| compound | symmetry | system | theory | average outward displacement of the defect's nearest neighbors [Å] | maximum host-atom displacement Δr_max [Å] |
|---|---|---|---|---|---|
| CaPd2Sn | Pmmn, #59 | neutral palladium-site vacancy, 32-atom simulation cell | r²SCAN | -0.026 | 0.126 |
| Pt5Pd3 | R-3m, #166 | neutral platinum-site vacancy (site 1 of 3), 32-atom simulation cell | r²SCAN | -0.058 | 0.064 |
| PdCuZnAl | P4mm, #99 | neutral copper-site vacancy, 32-atom simulation cell | r²SCAN | -0.068 | 0.097 |
| V4CrMn | P4/mmm, #123 | neutral manganese-on-vanadium antisite defect (next to 1 Cr, 4 Mn and 9 V), 24-atom simulation cell | r²SCAN | -0.015 | 0.029 |
| NiAgS4 | P2/c, #13 | neutral nickel-on-silver antisite defect, 24-atom simulation cell | r²SCAN | -0.208 | 0.399 |
| MgZrPdZn | F-43m | neutral Mg vacancy, 32-atom cell | r²SCAN | -0.021 | 0.056 |
| Hf2NbAg | P4/mmm, #123 | neutral hafnium-site vacancy, 32-atom simulation cell | r²SCAN | -0.037 | 0.231 |
| Pt4S2Se3Te3 | P1, #1 | neutral tellurium-on-platinum antisite defect (next to 2 S and 4 Te), 24-atom simulation cell | r²SCAN+D3(BJ) | 0.225 | 0.299 |